## Y on W's site in amorphous Ta40W35Si25, mean over sites
PBEsol on r²SCAN geometries results
remark: not checked against measurements; a learned potential made the glass; some hops end in hardly any well; only 1 site gave a value; sites were chosen for an easy hop of the host's atom
barrier to hop into a neighbouring W vacancy: 1.50 eV

## substitutional phosphorus on an tungsten site in a-W₃₆Si₁₄N₅₀, mean of the per-site values
PBEsol on r²SCAN geometries results
remark: not checked against measurements; a learned potential made the glass; some hops don't start from their lowest state; the glass settled further at some sites; sites were chosen for an easy hop of the host's atom
barrier to hop into a neighbouring W vacancy: 1.08 eV